aqueous Si(OH)2-O in the ring Si(OH)2O(Si(OH)2O)3 (before any attack on the bond shown by the dash) was studied in B3LYP-D4/C-PCM, where its Si-O distance (bond to the leaving group) equals 1.638 Å.
the sixth transition state in the aqueous cleavage of the Si-O bond of SiF3-OGe(OH)3 (a cluster model of SiGe's oxide) by water (helped by H3PO4) (3 further explicit waters, etchant at 1 mol/L, associative path; at this point: Si-O breaks) was studied in B3LYP-D4/C-PCM, where its Si-O distance (bond to the leaving group) equals 2.223 Å and its magnitude of the imaginary frequency equals 95 cm-1.
the first transition state in the aqueous cleavage of the Si-O bond of Si(CH3)3-OSiH3 (a cluster model of a low-k organosilicate) by HO2⁻ (keeping its O-O bond) (3 further explicit waters, etchant at 1 mol/L, associative path; at this point: Si-O forms) was studied in B3LYP-D4/C-PCM, where its Si-O distance (bond to the leaving group) equals 1.764 Å, its magnitude of the imaginary frequency equals 68 cm-1, its Si-O distance (forming bond) equals 2.266 Å and its angle between the forming bond and the bond to the leaving group equals 174 degrees.
Within B3LYP-D4/C-PCM, the second TS in the aqueous Si-O bond-breaking reaction between HCl and the Si(OSiH₃)(OH)₂-OSiH₃ cluster model of SiO₂ (3 further explicit waters, etchant at 1 mol/L, its parts already together, associative path; at this point: Si-O breaks) is found to have a Si-O distance (bond to the leaving group) of 2.311 Å and a magnitude of the imaginary frequency of 156 cm-1.
the third intermediate in the aqueous cleavage of the Si-O bond of SiF3-OSi(NH2)3 (a cluster model of silicon oxynitride) by OH⁻ (3 further explicit waters, etchant at 1 mol/L, associative path; at this point: adduct) was studied in B3LYP-D4/C-PCM, where its Si-O distance (bond to the leaving group) equals 1.733 Å.
the second activated complex formed as water breaks the Si–O bond of Si(OSiH₃)₂F-OSiH₃ (a cluster mimicking SiO₂) with the help of H₃PO₄ in an aqueous medium (3 further explicit waters, etchant at 1 mol/L, associative path; at this point: H transfer) was studied in B3LYP-D4/C-PCM, where its Si-O distance (bond to the leaving group) equals 1.658 Å and its magnitude of the imaginary frequency equals 573 cm-1.
the transition state of the gas-phase reaction Al(CH3CH(CH3)O)(CH3)2 + Si(NH2)4 → Al(CH3)2(NH2) + Si(NH2)3(OCH(CH3)2) (singlet path, step 2 of 2; second reactant: a molecular model of an amino group; surface modeled: silicon nitride) was studied in ωB97X-D3(BJ), where its Si-O distance (bond that the reaction forms) equals 1.72 Å and its Si-O Mayer bond order (bond that the reaction forms) equals 0.84.
Within ωB97X-D3(BJ), the gas-phase ligand exchange Pt(acac)2 + Si2H6 → PtH(acac) + CH3C(O)CHC(CH3)OSiH2SiH3 (acac: acetylacetonate) is found to have a Si-O distance (new bond in the second product) of 1.70 Å, a Si-O Mayer bond order (new bond in the second product) of 1.09 and a Hirshfeld charge on the Si at the reaction site in the second product of 0.28 e.
the intermediate in the aqueous cleavage of the Si-O bond of Si(CH3)-O at a corner of the cage Si4O6, whose other corners bear H (a cluster model of a low-k organosilicate) by HF2⁻ (3 further explicit waters, etchant at 1 mol/L, associative path; at this point: adduct) was studied in B3LYP-D4/C-PCM, where its Si-O distance (bond to the leaving group) equals 1.726 Å, its Si-F distance (new bond) equals 1.762 Å and its angle between the new bond and the bond to the leaving group equals 88 degrees.
Within B3LYP-D4/C-PCM, the fourth transition state in the aqueous cleavage of the Si-O bond of SiF3-OSi(OH)3 (a cluster model of SiO2) by water (helped by ethylenediamine) (3 further explicit waters, etchant at 1 mol/L, associative path; at this point: Si-O breaks and H transfer) is found to have a Si-O distance (bond to the leaving group) of 2.397 Å and a magnitude of the imaginary frequency of 70 cm-1.
Within B3LYP-D4/C-PCM, the intermediate in the aqueous cleavage of the Si-O bond of Si(OH)3-OB(OH)2 (a cluster model of borosilicate glass) by H3PO4 (3 further explicit waters, etchant at 1 mol/L, associative path; at this point: adduct) is found to have a Si-O distance (bond to the leaving group) of 1.723 Å.
the fourth transition state in the aqueous cleavage of the Si-O bond of SiF3-OH by water (3 further explicit waters, in pure water, associative path; at this point: Si-O breaks) was studied in B3LYP-D4/C-PCM, where its Si-O distance (bond to the leaving group) equals 2.534 Å and its magnitude of the imaginary frequency equals 48 cm-1.